First-principles data

HSE06 predicts that an O vacancy with added 2 H near the interface of orthorhombic Hf0.5Zr0.5O2(100) on amorphous SiO2 (located 0.7 Å inside the orthorhombic Hf0.5Zr0.5O2 layer from interface 1) (remark: one site in one model; the passivant doesn't stay bonded at the defect; its depth differs with its charge; this method missed its lab check) has a Fermi energy, from the orthorhombic Hf0.5Zr0.5O2 VBM, at which charge states +4 and +2 are equally stable of 2.65 eV.